Simulation summary

[PBE0] monoclinic Ga2O3, zirconium–sulfur complex (Zr(Ga)–S(O)): association energy (S(O)^{2+} + Zr(Ga)^{+} ⇌ (S(O)–Zr(Ga))^{3+}, positive means attraction) = -1.09 eV, association energy (S(O)^{0} + Zr(Ga)^{+} ⇌ (S(O)–Zr(Ga))^{+}, positive means attraction) = -0.57 eV
[r²SCAN] keatite (O2Si) (space group P4_32_12), (001)-oriented surface, half a layer of O termination above half a layer of O, O, 3 Si, O, 2 O, 2 O, O, 3 Si, O, 2 O, 2 O, O, 3 Si, O and 2 O, from the bulk band edges: valence band maximum below the vacuum level = 10.1 eV; vs observed: O2Si (amorphous): ionisation energy = 9.4 eV